DFT results

## fluorinated anatase-phase TiO2(101) with 5.2 and 5.2 nm⁻² of terminal and bridging F respectively, after replacing 3.4 nm⁻² O by 2 F each, simulation cell with a 1.16 nm² cross-section parallel to the surface
r2SCAN+rVV10 results
remark: a rebuilt layer, which a real surface needn't reach
⟨q_Bader⟩ before modification, lifted surface Ti bonded to 2 added F: 2.42 e
mean q_Bader(Ti) after modification, lifted surface Ti bonded to 2 added F atoms: 2.48 e
mean length of the intact back bonds to F before the modification (lifted surface Ti bonded to 2 F of the added atoms): 1.991 Å
mean length of the intact back bonds to F after the modification (lifted surface Ti bonded to 2 F of the added atoms): 2.061 Å